Computed values

Compound & Space group & System & Theory & Result \\
\hline
rhombohedral Ca$_{2}$Pd$_{3}$Si & R$\bar{3}$m, rhombohedral & germanium substitutional on silicon, 1-in-4 replacement & r2SCAN & length of lattice vector a 5.605 Å; cell parameter along the c axis 12.11 Å; mean dopant–neighbour distance over the 6 closest atoms 2.647 Å; relative variation of the volume per atom 0.703 % \\
tetragonal Pt$_{3}$PdNi$_{4}$ & P4mm, tetragonal & copper substitutional on nickel (site 2 of 4), doped with 12.5% copper & PBEsol & length of lattice vector a 2.688 Å; cell parameter along the c axis 14.20 Å; mean dopant–neighbour distance over the 12 closest atoms 2.645 Å; relative variation of the volume per atom 0.388 % \\
α-P3N5 & C2/c & S substituting for N (site 3 of 3), 1 in 30 & HSE06 & length of lattice vector a 8.188 Å; b-axis lattice constant 5.859 Å; cell parameter along the c axis 9.202 Å; mean dopant–neighbour distance over the 3 closest atoms 2.179 Å; relative variation of the volume per atom 1.035 % \\
trigonal Hg$_{2}$Zn$_{4}$S$_{5}$Se & P3m1, trigonal & - & r2SCAN & length of lattice vector a 3.944 Å; cell parameter along the c axis 19.69 Å \\
monoclinic SnGe$_{6}$Si & Cm, monoclinic & - & r2SCAN & length of lattice vector a 7.051 Å; b-axis lattice constant 4.071 Å; cell parameter along the c axis 26.77 Å \\
Ga2PSb & P1 & - & r2SCAN & length of lattice vector a 4.092 Å; b-axis lattice constant 7.108 Å; cell parameter along the c axis 10.79 Å \\
half-Heusler HfRhAs & F$\bar{4}$3m, cubic & - & r2SCAN & length of lattice vector a 6.045 Å \\
BaGaP₂O₈ & C2/m & sulfur substitutional on phosphorus (S_P), 1 of 8 replaced & r2SCAN & length of lattice vector a 8.114 Å; b-axis lattice constant 5.167 Å; cell parameter along the c axis 7.773 Å; mean dopant–neighbour distance over the 4 closest atoms 1.479 Å; relative variation of the volume per atom -0.112 % \\
1T-SnSe$_{2}$ & P$\bar{3}$m1, trigonal & iridium substitutional on tin, 1-in-9 replacement & r²SCAN+D3(BJ) & length of lattice vector a 3.832 Å; cell parameter along the c axis 5.962 Å; mean dopant–neighbour distance over the 6 closest atoms 2.500 Å; relative variation of the volume per atom -3.877 % \\
rhombohedral ScCd$_{3}$InO$_{6}$ & R3m, rhombohedral & lead substitutional on indium, 1-in-4 replacement & r2SCAN & length of lattice vector a 3.521 Å; cell parameter along the c axis 45.54 Å; mean dopant–neighbour distance over the 6 closest atoms 2.350 Å; relative variation of the volume per atom 1.284 % \\
rhombohedral Ca$_{4}$HfNb$_{3}$N$_{8}$ & R$\bar{3}$m, rhombohedral & oxygen substitutional on nitrogen (next to 3 Ca and 3 Nb), doped with 6.25% oxygen & r2SCAN & length of lattice vector a 6.405 Å; cell parameter along the c axis 16.63 Å; mean dopant–neighbour distance over the 6 closest atoms 2.358 Å; relative variation of the volume per atom 0.106 % \\
trigonal PbSn$_{2}$Se$_{2}$Te & P3m1, trigonal & - & r2SCAN & length of lattice vector a 4.362 Å; cell parameter along the c axis 10.92 Å \\
trigonal HgTe & P3$_{2}$21, trigonal & - & HSE06 & length of lattice vector a 4.741 Å; cell parameter along the c axis 10.37 Å \\
rhombohedral SnS$_{2}$ & R$\bar{3}$m, rhombohedral & tellurium substitutional on tin (site 2 of 2), 1-in-12 replacement & r²SCAN+rVV10 & length of lattice vector a 3.673 Å; cell parameter along the c axis 53.71 Å; mean dopant–neighbour distance over the 6 closest atoms 2.656 Å; relative variation of the volume per atom 0.678 % \\
orthorhombic Cd$_{2}$SnO$_{4}$ & - & yttrium substitutional on cadmium, 1-in-8 replacement & r2SCAN & length of lattice vector a 5.618 Å; b-axis lattice constant 9.982 Å; cell parameter along the c axis 3.226 Å; mean dopant–neighbour distance over the 6 closest atoms 2.310 Å; relative variation of the volume per atom 1.894 % \\
tetragonal Ca$_{2}$Ni$_{3}$As$_{4}$ & P4mm, tetragonal & germanium substitutional on arsenic (5-fold site), 1-in-16 replacement & r2SCAN & length of lattice vector a 4.063 Å; cell parameter along the c axis 9.600 Å; mean dopant–neighbour distance over the 5 closest atoms 2.387 Å; relative variation of the volume per atom 0.145 % \\